Simulation summary

At the DFT (r2SCAN) level, ordered V<sub>2</sub>Al<sub>0.25</sub>Ga<sub>0.75</sub> (space group Immm, #71) shows a mean Al–neighbor distance (10 nearest neighbors) of 2.706 Å.